Calculated properties

pristine TiN (100) facet, W atom (in F4W; bonded to 4 F, and to N and 2 Ti of the surface) of the adsorbed product of the step WF5* → WF4* + F* (earlier: WF6 dissociates at its bond to F), coverage 0.86 per nm² by r2SCAN+rVV10 (remark: the product may have lower forms) -> shortest W–F bond length 2.00 Å, longest W–F bond length 2.06 Å, tungsten–nitrogen bond distance to the surface 1.98 Å, tungsten–titanium bond distance to the surface 2.58 Å, z − z(top heavy atom of the adsorbate-free surface) 1.8 Å
bare amorphous Al2O3, W atom (bonded to 6 F, and to O of the surface) of intact adsorbed WF6, coverage 0.90 per nm² by r2SCAN+rVV10 (remark: one small patch, and a learned potential made the glass; partly dissociated, with a bond stretched by over 18%; at best metastable, as a reacted form is lower) -> shortest W–F bond length 1.83 Å, longest W–F bond length 2.19 Å, tungsten–oxygen bond distance to the surface 1.92 Å, z − z(top heavy atom of the adsorbate-free surface) 1.9 Å